DFT results

[DFT (PBEsol)] hexagonal Cr₅AlC₄ in P6₃/mmc: ΔE_f = -0.06 eV per atom
[r2SCAN+rVV10] monoclinic YIF₈ in P2₁, no spin: ΔE_f = -2.80 eV per atom
[DFT (r2SCAN)] monoclinic Cr₃Ni₃Pd in Cm: ΔE_f = 0.07 eV per atom
[hybrid DFT (HSE06)] rhombohedral Cs₂LiCu₃F₁₂ in R3̄m: ΔE_f = -2.05 eV per atom